First-principles data

| Formula | Space group | System | Functional | Ionisation energy [eV] |
|---|---|---|---|---|
| InGa4P2Sb3 | R3m | (11-20) surface, 4.2 Å film | DFT-HSE06 | 5.49 |
| Mg₂Cd₃S₄Se (11-20) | R3m | 6.2 Å film | DFT-PBEsol | 5.95 |